Simulation summary

| formula | system | theory | d<sub>min</sub>(N_molecule–W_surface) [Å] | d<sub>min</sub>(Hf_molecule–W_surface) [Å] | height of the precursor Hf atom above the topmost heavy atom of the undisturbed layer [Å] | q<sub>Bader</sub> of the adsorbed molecule [e] |
|---|---|---|---|---|---|---|
| W (110), bare | tetrakis(dimethylamido)hafnium adsorbed on a full inhibitor layer of 1,3-diisopropylimidazol-2-ylidene (bound by IiPr → C9H15N2* + ½ H2; 1.3 per nm²), less one molecule per cell,, lateral cell area: 1.48 nm² | r2SCAN+rVV10 | 2.23 | 3.06 | -0.8 | -0.27 |